Calculated properties

According to DFT-LDA, Hf4Cr3C2N5 (R3m) has a DOS within ~0.4 eV of EF of 0.464 states/eV per atom, a spin polarisation of the electronic states near the Fermi level of 32.23 % and a maximum site-projected spin moment of 2.211 μB.

At the r2SCAN+D3(BJ) level, Hf3Te2Se (C2/m) shows a DOS within ~0.4 eV of EF of 0.562 states/eV per atom.

According to AM05, NiPt3Si8 (Pm-3m) (+1.2% (110) biaxial strain) has a DOS within ~0.4 eV of EF of 0.321 states/eV per atom and an avg. in-plane stress (+ = tension) of 1.581 GPa.

At the optB88-vdW level, YGe3 (I4/mmm) (at the lattice parameters of YSi3) (remark: doubtful) shows a DOS within ~0.4 eV of EF of 0.400 states/eV per atom.

At the DFT-LDA level, Ba2FeCu3Ga10 (Cm) shows a DOS within ~0.4 eV of EF of 0.397 states/eV per atom.

According to DFT (PBEsol), TiZn7 (Fm-3m) has a DOS within ~0.4 eV of EF of 0.599 states/eV per atom.

At the r2SCAN meta-GGA level, NbWC2 (Pmm2) (+1% uniaxial strain along [100]) shows a DOS within ~0.4 eV of EF of 0.500 states/eV per atom, a strain energy of 2.468 meV atom⁻¹ and an axial stress under uniaxial loading (tensile positive) of 7.413 GPa.

At the PBEsol+SOC level, Mn2Ge (P63/mmc) (ferromagnetically ordered) shows a DOS within ~0.4 eV of EF of 0.960 states/eV per atom, a maximum site-projected spin moment of 2.182 μB and a maximum absolute local orbital moment of 0.045 μB.

According to HSE06 hybrid DFT, PtNi8 (I4/mmm) (spin polarisation off) has a DOS within ~0.4 eV of EF of 0.989 states/eV per atom.

At the DFT (PBEsol) level, La4ZnAg2Ga (R3m) (R3m order with 25% unlike pairs) shows a DOS within ~0.4 eV of EF of 0.966 states/eV per atom and a total energy minus that of the R-3m configuration in which 100% of pairs are unlike of -12.67 meV atom⁻¹.

At the BEEF-vdW level, Fe2CoPd9 (P4/mmm) shows a DOS within ~0.4 eV of EF of 1.128 states/eV per atom, a spin polarisation of the electronic states near the Fermi level of -55.71 % and a maximum site-projected spin moment of 3.295 μB.

At the DFT (PBEsol) level, Co13Sn3 (Pm-3m) shows a DOS within ~0.4 eV of EF of 1.530 states/eV per atom, a spin polarisation of the electronic states near the Fermi level of -70.29 % and a maximum site-projected spin moment of 1.839 μB.